Calculated properties

Compound & Symmetry & Case & Theory & Remark & Result \\
\hline
Ta6FeSb2 & P-62m & - & r²SCAN & - & DOS within ~0.2 eV of E$_F$ 0.552 states/eV per atom; Hill-averaged shear modulus G$_H$ 74.40 GPa; Hill Young's modulus E$_H$ 198.1 GPa; elastic modulus C$_{11}$ 311.4 GPa; elastic modulus C$_{12}$ 161.2 GPa; elastic modulus C$_{13}$ 139.5 GPa \\
VNbC2 & P-6m2 & at 5 GPa & HSE06 & - & DOS within ~0.2 eV of E$_F$ 0.380 states/eV per atom; mean Fermi velocity ⟨v$_F$⟩ 5.106 10⁵ m/s \\
SrMg2Zn2 & I4/mmm & - & r²SCAN & - & DOS within ~0.2 eV of E$_F$ 0.564 states/eV per atom \\
NbCr$_3$Al$_2$C$_2$ & No. 156 & - & r²SCAN & doubtful: the average over energy may be far from the value at the Fermi level itself, and can even change the other way & DOS within ~0.2 eV of E$_F$ 0.641 states/eV per atom \\
Pu$_4$SeS$_3$ & No. 221 & +1.6% (001) biaxial strain & PBEsol+SOC & - & DOS within ~0.2 eV of E$_F$ 3.056 states/eV per atom; maximum local spin moment 4.816 Bohr magnetons; maximum on-site orbital magnetic moment (absolute value) 2.229 Bohr magnetons \\
K$_2$BaIrO$_5$ & No. 71 & at 8 GPa & BLYP & - & DOS within ~0.2 eV of E$_F$ 0.612 states/eV per atom \\
WNi$_7$ & No. 225 & [111] axis strained uniaxially by +2.4% & LDA (VWN) & - & DOS within ~0.2 eV of E$_F$ 1.165 states/eV per atom \\
Hf3NiO & Cmcm & - & HISS & - & DOS within ~0.2 eV of E$_F$ 0.424 states/eV per atom \\
NaAuTe$_2$ & No. 12 & +2% (001) biaxial strain & LDA & - & DOS within ~0.2 eV of E$_F$ 0.193 states/eV per atom; mean Fermi velocity ⟨v$_F$⟩ 8.008 10⁵ m/s \\
W2Cr3N5 & P-6m2 & - & r²SCAN & - & DOS within ~0.2 eV of E$_F$ 0.813 states/eV per atom \\
GeBi$_2$Se$_2$Te$_2$ & No. 166 & at 4 GPa & HSE06 & - & DOS within ~0.2 eV of E$_F$ 0.396 states/eV per atom \\
L21 Co$_2$FeSi & - & +1.8% [001]/[110] shear strain & PBEsol+SOC & doubtful: the average over energy may be far from the value at the Fermi level itself, and can even change the other way & DOS within ~0.2 eV of E$_F$ 1.183 states/eV per atom \\